Computed values

[MACE-MPA-0 (machine-learned potential)] NaCl-type YSb, fixed YBi cell (remark: without LO-TO splitting): top optical phonon = 125 cm⁻¹